Calculated properties

Crystal	Symmetry	Method	Remark	Formation energy from the elements [eV atom⁻¹]
In$_2$Ga$_5$As$_6$Sb	R3m, #160	MS0	doubtful: it includes the strain energy of another functional's geometry	-0.27